[hybrid DFT (HSE06)] skutterudite CoSb₃, substitutional platinum impurity at the cobalt site (Pt_{Co}), substituted fraction x = 1/8: total spin moment m_s of the cell = 3 μB, maximum local spin moment = 0.974 μB